* C40 niobium disilicide in #180, single osmium impurity atom: DFT-r2SCAN E_sol(Os_Nb) -0.34 eV, enthalpy of solution of Os substituting for Nb at the solubility limit 1.10 eV, change in supercell volume on replacing one niobium atom with osmium -6.6 Å³, E_b(Os_Nb–vacancy) 0.67 eV